DFT results

When off-center F on the Al site in CuAl (C2/m, no. 12) (2d Wyckoff site of Al, cell setting with β = 125°) is calculated with PBEsol (remark: not checked against measurements), the formation energy relative to the most stable F site in the extreme Cu-rich limit, where a native defect has zero formation energy is 0.82 eV, the formation energy relative to the most stable F site in the extreme Al-rich limit, where a native defect has zero formation energy is 1.75 eV and the defect formation energy relative to the lowest-energy F site, with chemical potentials halfway between their extremes is 1.28 eV.